Computed values

rhombohedral SbNiF6 (R-3), at 4.5 GPa
functional: LDA (VWN)
magnetic moment: 0.2 μB/atom

rhombohedral CuVF6 (R-3), in the CrVF6 lattice
functional: PBEsol
magnetic moment: 0.0 μB/atom

tetragonal ScFe2Ga4 (I4/mmm), at 4 GPa
functional: r2SCAN
magnetic moment: 0.6 μB/atom

tetragonal Fe7Si (I4/mmm)
functional: SCAN+rVV10
magnetic moment: 2.1 μB/atom

NbMn2Ga (Fm-3m), spins alternating (001) planes
functional: HSE12
magnetic moment: 0.4 μB/atom

trigonal VWMoSe6 (P3m1)
functional: HSE06
magnetic moment: 0.1 μB/atom

orthorhombic CsRbNiBr5 (Imm2), in the CsRbNiCl5 lattice
functional: HSE06
magnetic moment: 0.1 μB/atom

trigonal WV2S2Se4 (P3m1), [11-20]–[1-100] shear strain: +4.5%
functional: r²SCAN+rVV10
magnetic moment: 0.2 μB/atom